DFT results

An O atom (bonded to 2 In, 1 Ga and 1 Zn; 3.59 Å from the defect) at interstitial H (charge -1; as a hydroxyl; nearest metals Ga at 2.3 Å, Ga at 2.4 Å, Ga at 2.5 Å, In at 2.5 Å and In at 2.8 Å) in amorphous In-Ga-Zn oxide (In:Ga:Zn = 2:3:1) was studied in DFT-r2SCAN (remark: not checked against measurements; a learned potential made the glass; it may ionize in a larger cell; metals trap two of the electrons, and in HSE06 such forms are almost never as stable as charge +1; without the cell's charged background, about 0.2 eV higher per unit of positive charge; with the core hole its sign may differ), where its initial-state ΔBE(O 1s) vs. the O mean in the defect-free film equals 0.20 eV and its initial-state chemical shift of the O 1s XPS binding energy from the same atom's defect-free value equals -0.05 eV.
Within r²SCAN+rVV10//rev-vdW-DF2, the loss of one H atom from adsorbed CH3N(CH2)CH2CH2N(CH3)CH3 to the Al/Ni-terminated NiAl(110) surface, leaving CH3N(CH)CH2CH2N(CH3)CH3* and H* (remark: the same calculation in rev-vdW-DF2 missed its lab check) is found to have an activation barrier relative to the adsorbed reactant of 0.67 eV.
the gas-phase reaction SiCl3(OSiH3) → SiCl2(OSiH3) + Cl was studied in a collision-limit estimate on r²SCAN-D4//PBE0-D3(BJ) (remark: not checked against measurements), where its log₁₀ of the upper-bound high-pressure-limit rate coefficient in s⁻¹ at 200 °C equals -32.7, its log₁₀ of the upper-bound high-pressure-limit rate coefficient in s⁻¹ at 300 °C equals -23.9 and its log₁₀ of the upper-bound high-pressure-limit rate coefficient in s⁻¹ at 400 °C equals -17.8.
half-Heusler MgAuSn in F-43m, cubic (crystal structure from r2SCAN) was studied in DFT-r2SCAN, where its mean Fermi velocity vF equals 11.3 ×10⁵ m/s.
Within transition-state theory with Eckart tunneling on ωB97M-V//ωB97X-D3(BJ), the gas-phase protolysis Cu(hfac)(vtms) + HCl → Cu(vtms)Cl + Hhfac (Hhfac: hexafluoroacetylacetone (enol), hfac: hexafluoroacetylacetonate, vtms: vinyltrimethylsilane, SiC5H12) (remark: this method missed its lab check on rates) is found to have a log10 of the per-collision reaction probability at 100 °C in the high-pressure limit of -5.3, a log10 of the per-collision reaction probability at 200 °C in the high-pressure limit of -5.2, a log10 of the per-collision reaction probability at 300 °C in the high-pressure limit of -5.1 and a log10 of the per-collision reaction probability at 400 °C in the high-pressure limit of -5.0.
The reaction CuCl(PEt3)* → CuCl(PEt3)(g) at the added Cu atom (originally bonded to 3 Cu) on Cu(111) surface with an adatom (in-plane supercell area: 1.37 nm2) was studied in rev-vdW-DF2//r²SCAN+rVV10 (remark: not checked against measurements), where its etch product desorption energy equals 1.80 eV.
Within scalar-relativistic LDA, a two-atom system of uncharged Al and Ag in free space (lowest-energy state found, with respect to the isolated atoms) (remark: not checked against measurements) is found to have a pair interaction energy at an interatomic distance of 0.2 Å of 10942.5 eV, a pair interaction energy at an interatomic distance of 0.25 Å of 6712.3 eV, a pair interaction energy at an interatomic distance of 0.3 Å of 4421.4 eV, a pair interaction energy at an interatomic distance of 0.35 Å of 3081.9 eV, a pair interaction energy at an interatomic distance of 0.4 Å of 2192.9 eV and a pair interaction energy at an interatomic distance of 0.45 Å of 1572.8 eV.
Within scalar-relativistic r²SCAN, a two-atom system of uncharged Be and Ne in free space (energetically lowest electronic state obtained) is found to have a highest occupied orbital eigenvalue εH at 0.25 Å of -3.76 eV, a highest occupied orbital eigenvalue εH at 0.3 Å of -3.73 eV, a highest occupied orbital eigenvalue εH at 0.35 Å of -3.72 eV, a highest occupied orbital eigenvalue εH at 0.4 Å of -3.19 eV, a highest occupied orbital eigenvalue εH at 0.45 Å of -2.33 eV and a highest occupied orbital eigenvalue εH at 0.5 Å of -3.93 eV.